Computed values

KYCdBr6 (P-31c) by r2SCAN+rVV10 => distance to the next valence band 0.00 eV
Ir3Hf2Sc (#123) by DFT (r2SCAN) => formation energy -1.0 eV per atom
PmLa2K3Te6 (#12) by r2SCAN+rVV10 => electron density of states mass 1.4 m_e, effective density of conduction states at 300 K 4.1e+19 per cm³, distance to the next conduction band 0.23 eV, hole mass 0.72 m_e, hole density of states mass 1.3 m_e, effective density of valence states at 300 K 3.6e+19 per cm³
C9H13Cl2N3O (#2) by r2SCAN+rVV10 => electron density of states mass 6.7 m_e, effective density of conduction states at 300 K 4.3e+20 per cm³, distance to the next conduction band 0.26 eV, hole mass 3.4 m_e, hole density of states mass 4.9 m_e, effective density of valence states at 300 K 2.7e+20 per cm³
RhSrCsO3 (#12) by DFT (r2SCAN) => mean Bader charge (Cs) 0.81 e, mean Bader charge (Sr) 1.59 e, mean Bader charge (Rh) 1.08 e, mean Bader charge (O) -1.16 e
Sr3Rh4Pb13 (Pm-3n) by DFT (r2SCAN) => elastic constant (C11) 107 GPa, elastic constant (C12) 39.4 GPa, elastic constant (C44) 21.1 GPa
Bi2ClF5 (Immm) by DFT (r2SCAN) => distance to the next valence band 0.15 eV
ZnPd6Ca2B (#166) by DFT (r2SCAN) => states at the Fermi level per eV per atom of its element (Ca 3d) 0.17, states at the Fermi level per eV per atom of its element (Pd 4d) 0.12, states at the Fermi level per eV per atom of its element (Zn 3d) 0.006, states at the Fermi level per eV per atom of its element (B 2p) 0.38
AlPt4Ni (#65) by DFT (r2SCAN) => electrons per atom (filled shells, Ni 3d) 8.7, band centre from the Fermi level (filled shells, Ni 3d) -2.16 eV, electrons per atom (filled shells, Pt 5d) 9.0, band centre from the Fermi level (filled shells, Pt 5d) -3.53 eV, electrons per atom (filled shells, Al 3p) 2.2, band centre from the Fermi level (filled shells, Al 3p) -4.95 eV
C30H38N4O6S2 (#2) by r2SCAN+rVV10 => field gradient Vzz (S) -1.28 ×10²¹ V/m², field gradient's asymmetry (S) 0.77, quadrupole coupling size (S) 2.15 MHz, highest NQR line (S) 1.18 MHz
Cu2BiYSr2O7 (#46) by DFT (r2SCAN) => elastic constant (C11) 173 GPa, elastic constant (C12) 53.1 GPa, elastic constant (C13) 53.1 GPa, elastic constant (C22) 242 GPa, elastic constant (C23) 90.4 GPa, elastic constant (C33) 239 GPa
BaSO4 (I41/amd) by hybrid DFT (HSE06) => calculated band gap 7.7 eV